DFT results

Calculations on perovskite BaTiO3 with 1 Ca for Ba and 1 Hf for Ti in 8 formula units (one quasi-random cell, stress-free, space group R3m, pseudocubic axes a ≤ b ≤ c) with PBEsol on r2SCAN+rVV10 geometries (remark: not checked against measurements) yield an average BEC of O along a of -2.96 e, a ⟨Z*bb⟩ of O of -2.96 e and a mean Born effective charge Z*cc of O of -2.96 e.
Calculations on La/K co-doped perovskite BaZrO3 (1 La_Ba + 1 K_Ba per 8 f.u.) (lowest-energy config. found, stress = 0, SG P-4m2, pseudocubic a ≤ b ≤ c) with PBEsol on r2SCAN+rVV10 geometries (remark: not checked against measurements) yield an average BEC of O along a of -2.91 e, a ⟨Z*bb⟩ of O of -2.91 e and a mean Born effective charge Z*cc of O of -2.93 e.